Calculated properties

Q: What does DFT (r2SCAN) give for a two-dimensional crystal of ZrSnS₂Se₂ (both in-plane lattice constants changed by -1%)?
A: The theoretical VBM–CBM gap is 0.28 eV.

Task: estimate the vdW-DF2 result for rhodium iridium oxide (RhIr₃O₈) (space group P2/m).
Answer: electronic DOS in a window of about ±0.4 eV centered on the Fermi energy 0.556 states/eV per atom

Task: estimate the DFT (PBEsol) result for antiperovskite Fe₃RhN (space group Pm3̄m) ((001) biaxial strain, ε = +1%).
Answer: mean atomic volume 10.9 Å3/atom

Q: What does DFT (PBEsol) give for zirconium nitride (ZrN) (space group P6₃/mmc) (remark: doubtful)?
A: The mean Fermi speed is 4.758 10⁵ m/s.

Task: estimate the DFT (PBE) result for rubidium platinum carbide (Rb₂PtC₂) (space group P3̄m1) (remark: doubtful).
Answer: hole effective mass (harmonic mean over directions) 0.493 m₀

Q: What does PET-OMat-S (machine-learned potential) give for ordered Co₂In₀.₅Al₀.₅ (space group P6̄m2)?
A: The bulk modulus B is 147 GPa.

Task: estimate the DFT (r2SCAN) result for iron antimonide (FeSb₂) (space group Pa3̄).
Answer: net magnetization 0.65 μB per atom

Task: estimate the DFT (PBEsol) result for cubic Laves phase CaAl₂.
Answer: bulk modulus B 59 GPa
Experimentally, it has a bulk modulus of 47 GPa.

Task: estimate the DFT (LDA) result for wurtzite GaSb (space group P63mc).
Answer: min. optical phonon freq. at Γ (imag. as negative) 37.80 cm-1

Task: estimate the DFT (PBE) result for Hf4TiCN4 (space group R3m) (+1.5% uniaxial strain along [11-20], other dimensions held).
Answer: average distance from each atom to its closest neighbor 2.235 Å, min. C–1NN distance 2.189 Å and maximum first-shell C–neighbour separation r_max 2.260 Å

Task: estimate the PET-OMat-S+D3(BJ) (machine-learned potential) result for β-tridymite SiO₂ (space group P6₃/mmc) ((0001) biaxial strain, ε = -2.4%).
Answer: strain energy 17.48 meV/atom and mean in-plane stress σ_∥ (positive = tensile) -6.886 GPa

Task: estimate the DFT (LDA) result for lead calcium hafnium oxide (PbCaHf₂O₆) (space group Pmm2) (external pressure of 6 GPa).
Answer: theoretical VBM–CBM gap 3.35 eV